DFT results

RaN2 [C2/c, monoclinic] by TASK -> calculated band-gap energy 0.00 eV
ilmenite-type ZnGeO3, +4.5% shear strain between [1-100] and [0001] by HSE06 -> calculated band-gap energy 4.39 eV
Fr2Cu2Br3Cl3 [R-3m] by HSE06 -> calculated band-gap energy 0.00 eV
KMnVF6 [P312, trigonal] by HSE06 -> calculated band-gap energy 3.57 eV
ordered LaTa0.5Nb0.5O4 [P2, monoclinic], +1.5% shear strain between [100] and [010] by r²SCAN -> calculated band-gap energy 3.96 eV
C12H16CdN2S8 [C2/m, monoclinic] by CAM-B3LYP+SOC -> calculated band-gap energy 5.24 eV
MnFe3C4 [Pmm2, orthorhombic], on the lattice of MnFe3B4 by HISS -> calculated band-gap energy 0.00 eV
Tl2BiSbO8 [Immm] by r²SCAN -> calculated band-gap energy 0.00 eV
C2H4N2Te2 [P21/c, monoclinic], on the lattice of C2H4N2Se2 by CAM-B3LYP -> calculated band-gap energy 4.01 eV
AlBN2 [P3m1, trigonal] by WC -> calculated band-gap energy 4.10 eV
C14H4Br10 [P-1, triclinic], at 1 GPa by HSE06+D3 -> calculated band-gap energy 3.59 eV
wurtzite ZnSe [P63mc], started as wurtzite by HSE06 -> calculated band-gap energy 2.48 eV; vs observed: band gap 2.8 eV (wurtzite, 300 K, direct)